DFT results

| compound | system | theory | remark | result |
|---|---|---|---|---|
| H-terminated Si(100)-(2×1), one H per surface dimer atom | reaction Si-H* + Hf(MeCp)2Me(OMe) → Si-Hf(MeCp)2(OMe)* + CH4 (Hf(MeCp)2Me(OMe) = methoxo(methyl)bis(methylcyclopentadienyl)hafnium), A = 1.18 nm² per cell | HSE06-D3(BJ)//r²SCAN+rVV10 | r2SCAN+rVV10 missed its lab check on barriers | E_TS − E_IS, with the adsorbed state as initial state (IS) 1.30 eV; E_TS relative to the separated reactants 0.46 eV |
| amorphous Si3N4 slab bearing 4.3 NH2 and 4.3 NH per square nanometer of surface | etch step (*N)3Si(NH2) + HF(g) + H2O(g) → (*N)3SiF + H2O(g) + NH3(g) (HF replacing NH2, with H2O as the proton's relay), at the silicon atom originally bound to nitrogen at 1.72, 1.75, 1.77 and 1.77 Å, with the 1.72 Å bond being cleaved, 1.16 nm² slab model | r²SCAN+rVV10 | this method missed its lab check on barriers; a barrierless path may exist; a higher saddle may lie on the way; its edge-sharing tetrahedra may be unusually reactive; one patch of a glass that a learned potential made; one site of one small amorphous model; the saddle covers only a later part of the step; the surface is metastable, as it has a lower form | E(TS) − E(adsorbed reactants) 0.95 eV; TS energy relative to isolated reactants -0.74 eV; effective activation energy E_a,eff (largest rise from any state to any subsequent state, desorption included) 0.99 eV |
| OH-terminated α-cristobalite SiO2(101), 4.9 single SiOH/nm² | reaction O-H* + W(NtBu)2(NMe2)2 → O-W(NtBu)2(NMe2)* + HNMe2 (first ligand exchange), A = 1.63 nm² per surface cell | r²SCAN+rVV10 | this method missed its lab check on barriers | surface reaction barrier from the adsorbed reactant, E_act 0.16 eV; E_TS relative to separated reactants -1.05 eV; reverse barrier from the adsorbed products 0.75 eV; E_a,overall incl. desorption (largest energy increase from any state to a later one) 0.67 eV |
| bare TiN(100) surface | reaction Ru(dmbd)(CO)3 → Ru(dmbd)(CO)2* + CO* (Ru(dmbd)(CO)3 = tricarbonyl(2,3-dimethylbutadiene)ruthenium) at a full inhibitor layer of butanal (bound by butanal → C4H7O* + ½ H2; 5.6 per nm²), less one molecule per cell,, A = 1.78 nm² per cell | r²SCAN+rVV10 | not checked against measurements; a higher saddle may lie on the way; a spectator ligand has slipped on or left its metal; from a constrained structure, not a true saddle; its electronic state is in doubt | E_TS − E_IS, with the adsorbed state as initial state (IS) 2.03 eV |
| a-HfO2 surface, no adsorbates | etch step *Hf + *OH + HCl(g) → *Hf-Cl + H2O(g) (HCl turning OH into H2O; once the site has reacted with 1 HCl), surface area of 1.19 nm² per cell | RPBE//r²SCAN+rVV10 | not checked against measurements; a barrierless path may exist; one patch of a glass that a learned potential made | forward activation barrier starting from the adsorbed reactant 0.22 eV; transition state energy with respect to the separated reactants 0.36 eV; reverse barrier from the adsorbed products 0.21 eV; E_a,overall (largest rise from any state to a later one, incl. desorption) 0.36 eV |
| otherwise H-terminated Si(001)-(2×1) | reaction CH3* + H* → CH4(g) (recombinative desorption) at the two atoms of one dimer (Ge-CH3 and Ge-H), A = 2.36 nm² per surface cell | HSE06-D3(BJ)//r²SCAN+rVV10 | r2SCAN+rVV10 missed its lab check on barriers | activation energy E_a 2.51 eV; reverse barrier from the adsorbed products 1.55 eV |
| amorphous MoO3 with 4.1 OH per nm² (a model of molybdenum's native oxide) | reaction C2H5O* → C2H4 + OH* at a full inhibitor layer of ethanol (bound by EtOH + OH* → C2H5O* + H2O; 3.4 per nm²), 1.46 nm² cell | r²SCAN+rVV10 | this method missed its lab check on layers' densities and losses; from a constrained structure, not a true saddle; one patch of a glass that a learned potential made | reaction barrier 1.48 eV |
| Ge(111), with one F on each top Ge atom | etch step (*Ge)3GeF + HF(g) → (*Ge)2GeF2 + *GeH (HF breaking the Ge-Ge back bond), 1.25 nm² cell | HSE06-D3(BJ)//r²SCAN+rVV10 with a ωB97M-V cluster correction | r2SCAN+rVV10 missed its lab check on barriers | E(TS) − E(adsorbed reactants) 2.11 eV; ΔE‡_rev 1.22 eV; ΔE‡_overall (maximum of E_j − E_i with state j after state i) 2.11 eV |